Calculated properties

Crystal	System	Functional	Remark	Surface work function in the presence of the adsorbate [eV]
bare RuAl(110)	intact adsorbed RuCp2, coverage 1.00 per nm²	r²SCAN on r²SCAN+rVV10 geometries	at best metastable, as a reacted form is lower	3.64